Calculations on TiNb2Si3Ge3 [C2] with r²SCAN yield a mean distance from Ge to its 10 nearest neighbours of 2.736 Å and a mean distance from Si to its 10 nearest neighbours of 2.734 Å.